compound; space group; case; method; result
ScZnSi; P-6m2; Ti substituting for Sc, 8.33% Ti; PBE; density of states within about 0.4 eV of the Fermi level 0.419 states/eV per atom
CrHf2N3; P-3m1; Zr-for-Hf substitution (ZrHf), x_Zr = 25%; PW91; "density of states within about 0.4 eV of the Fermi level 0.323 states/eV per atom; spin polarisation near the Fermi level -11.07 %; net spin moment of the cell 3.987 μB; largest spin moment on one atom 1.997 μB"
AuTi4Zn; C2/m; -; r2SCAN; density of states within about 0.4 eV of the Fermi level 0.636 states/eV per atom
LaNiSi; I41md; -; PBEsol; density of states within about 0.4 eV of the Fermi level 0.781 states/eV per atom
HfTa4C5; R-3m; N substituting for C (site 1 of 3), 5% N; r2SCAN; density of states within about 0.4 eV of the Fermi level 0.259 states/eV per atom
GePd2; P31m; Ga-for-Ge substitution (GaGe) (site 1 of 2), 1-in-9 replacement; r2SCAN; density of states within about 0.4 eV of the Fermi level 0.253 states/eV per atom
Al2CuS4; -; neutral S-site vacancy (VS) (next to 3 Cu) in a sheet, 28-atom simulation cell; PBE+D3; density of states within about 0.4 eV of the Fermi level 0.266 states/eV per atom
W; -; -; WC; density of states within about 0.4 eV of the Fermi level 0.474 states/eV per atom